formula; case; functional; remark; Bader charge of H [e]
interstitial H in amorphous InGaZnO4 of low density (5.53 g/cm³); charge 0, with H bonded to Zn at 1.69 Å, In at 2.43 Å, and 2.27 Å from the nearest O; r2SCAN; a learned potential made the glass; -0.15